We ran an optimally tuned hybrid (PBE-based) on ordered GaTe₀.₅S₀.₅ (P3m1, trigonal) and found that its tuned fraction of short-range exact exchange is 36.6 % and its quadratic spread of the Wannier function used to tune the functional is 4.36 Å². In experiments on NiAs (P63/mmc), the density is 7.5 g/cm³ (niccolite). When niccolite (nickel arsenide) is calculated with GGA-PBEsol, the crystallographic density D_x is 8.00 g/cm³, the decomposition energy ΔE_d (compound minus competing phases) is 7 meV per atom and the total density of states (TDOS) at E_F is 0.55 per eV per atom. When the (111) facet of Mg₁₅O₄₈Si₁₆Zr (Cmm2, orthorhombic) is calculated with r²SCAN, the surface energy σ is 0.8 J m-2. We ran r2SCAN+rVV10 on Ag₂CdS₄Si (I4̄2m, tetragonal) and found that its crystallographic density D_x is 4.59 g/cm³, its decomposition energy ΔE_d (compound minus competing phases) is 15 meV per atom and its energy of cohesion is 3.63 eV per atom. We ran r2SCAN+rVV10 on the (100) facet of Cl₂FHo (C2/c, monoclinic) (remark: 4f levels left out) and found that its electron affinity (semilocal DFT) is 2.87 eV and its semilocal ionization energy is 8.27 eV. We ran r²SCAN on the (101) facet of Ca₃Ga₂O₆ (I4/mmm, tetragonal) and found that its electron affinity (semilocal DFT) is 2.84 eV and its semilocal ionization energy is 5.06 eV. We ran r2SCAN+rVV10 on NiC2O4 (P21/c) and found that its shear modulus μ is 52 GPa and its Young's modulus is 128 GPa. We ran r²SCAN on Ca₂GaO₆Sb (P2₁/c, monoclinic) and found that its magnetic moment is 0.0 Bohr magnetons per atom. When C₄₈Cr₄₇Mn (P6̄2m, hexagonal) is calculated with r²SCAN, the crystallographic density D_x is 6.51 g/cm³, the decomposition energy ΔE_d (compound minus competing phases) is 91 meV per atom, the energy of cohesion is 5.46 eV per atom and the total density of states (TDOS) at E_F is 0.29 per eV per atom. We ran HSE on Cs₂NiO₂ (I4/mmm, tetragonal) and found that its computed direct band gap is 4.23 eV. When the (110) surface of BaBi3 (Pm-3m) is calculated with r²SCAN, the surface energy σ is 0.3 J m-2. When CaCs₂H₄ (I4/mmm, tetragonal) is calculated with r²SCAN, the E_form is -0.4 eV per atom. When cubic perovskite barium thorate is calculated with r²SCAN, the E_form is -3.5 eV per atom. We ran BEEF-vdW, on RPBE's structures on the (111) surface of FeIr3 (Pm-3m) and found that its energy of adsorption E_ad of hydrogen at the BEEF-vdW level is -0.28 eV, its energy of adsorption E_ad of oxygen at the BEEF-vdW level is 0.34 eV and its ΔE_H* − ΔE_O* from BEEF-vdW is -0.61 eV. When Mo₂S₂Sb (P2₁/m, monoclinic) is calculated with GGA-PBEsol, the shear modulus μ is 57 GPa and the Young's modulus is 140 GPa. We ran r²SCAN on the (010) facet of CeRhRu (Imma, orthorhombic) and found that its surface energy σ is 1.6 J m-2. When the (101) surface of weberite-type La3TaO7 (Cmcm) is calculated with r²SCAN, the surface energy σ is 0.9 J m-2. We ran r²SCAN on Ca3LaMn2O8 (Amm2) (remark: the magnetic order is undecided) and found that its maximum atomic magnetic moment μ_max is 2.92 μ_B, its saturation magnetization is 0.48 T, its modulus of the electron spin polarization P(E_F) is 100 % and its FM stabilisation energy against the most favourable competing order is 1 meV per magnetic atom. We ran r²SCAN on the (010) surface of Hf4O (Cmce) and found that its surface energy σ is 1.9 J m-2. We ran r²SCAN on the (101̄7) facet of PSY₂ (R3̄m, rhombohedral) and found that its surface energy σ is 1.1 J m-2. We ran r²SCAN on a neutral missing zinc atom (v_Zn) in HfNZnZr (Cmcm, orthorhombic) (Zn-rich) and found that its defect formation energy is 2.2 eV. When TiMo (Cmmm) is calculated with r²SCAN, the magnetic moment is 0.0 Bohr magnetons per atom. When the (101̄4) facet of Br₆Cu₂Mo (R3̄, rhombohedral) is calculated with r2SCAN+rVV10 (remark: perhaps lowered by a distortion), the surface energy σ is 0.2 J m-2. We ran r²SCAN on the (001) facet of Ag₅Mg₂Sn (P4/mmm, tetragonal) and found that its r²SCAN adsorption energy of H₂O is -0.76 eV, its r²SCAN adsorption energy of NH₃ is -0.93 eV and its H₂O adsorption energy minus NH₃ adsorption energy with the r2SCAN meta-GGA functional is 0.17 eV. We ran r2SCAN+rVV10 on the (100) surface of CoNiSb6 (C2/m) (no spin) and found that its surface energy σ is 0.8 J m-2. When MgO₃Pb (R3̄, rhombohedral) is calculated with r²SCAN, the crystallographic density D_x is 7.61 g/cm³, the decomposition energy ΔE_d (compound minus competing phases) is 21 meV per atom and the energy of cohesion is 4.38 eV per atom. We ran optB88-vdW on Ge₃Te₄ (R3̄m, rhombohedral) and found that its E_form is -0.1 eV per atom. We ran the study of adsorption in HSE06 (starting from r2SCAN's structures) on the (210) facet of GeNiZr (Pnma, orthorhombic) and found that its energy of adsorption of OH from the Heyd–Scuseria–Ernzerhof (HSE06) functional is -1.147 eV. We ran HSE on PRuS (P2₁/c, monoclinic) and found that its computed direct band gap is 2.33 eV. We ran the study of a defect (r2SCAN, against HSE06's band edges) on antimony replacing sulfur (Sb_S) in hexagonal gallium(III) sulfide (P6₁, hexagonal) and found that its energy of formation of the defect with the Fermi energy at the gap centre, in the growth limit that favours it is 1.24 eV. We ran r²SCAN on the (110) facet of Cu₉Sn₂Y (P4/mbm, tetragonal) (remark: on the Cu2Sn side of (110), C next to Cu, O to Cu and Y) and found that its r2SCAN activation energy for dissociation of adsorbed CO₂ is 0.36 eV and its r2SCAN energy of CO₂ fragments coadsorbed on neighboring sites is -1.03 eV. We ran r²SCAN on La₄NZn₂ (Fd3̄m, cubic) and found that its bulk modulus is 56 GPa.